[optB86b-vdW] Na2Cs2PoTe in No. 74 (remark: doubtful: it includes the strain energy of another functional's geometry): mixing energy relative to CsNaPo and CsNaTe in the P4/nmm structure = 1.518 meV/atom